{"formula": "monoclinic Sn5GeS2Se2Te2", "sg": "Cm", "xc": "DFT-PBEsol", "highest Γ-point phonon frequency of the simulation cell [cm⁻¹]": 201.9}
{"formula": "cubic Fr2RbBiH6", "sg": "Fm-3m", "xc": "HSE12", "highest Γ-point phonon frequency of the simulation cell [cm⁻¹]": 1228, "Voigt-Reuss-Hill Poisson ratio ν_VRH": 0.263, "longitudinal acoustic velocity (polycrystalline average) [km/s]": 2.267, "transverse acoustic velocity vT in polycrystalline form [km/s]": 1.287, "Debye characteristic temperature from elastic data [K]": 146.1}
{"formula": "monoclinic InAl3Ga3P4Sb3", "sg": "Cm", "xc": "hybrid DFT (HSE06)", "highest Γ-point phonon frequency of the simulation cell [cm⁻¹]": 428.8, "ΔE_mix vs. Cm InGa6P4Sb3 and Cm InAl6P4Sb3 [meV per atom]": 1.294}
{"formula": "rutile tungsten dioxide", "sg": "P42/mnm", "xc": "hybrid DFT (HSE06)", "remark": "doubtful: the cells may differ in a second way, such as a distortion that only some of them made, so their differences needn't come from the stated change", "highest Γ-point phonon frequency of the simulation cell [cm⁻¹]": 731.4}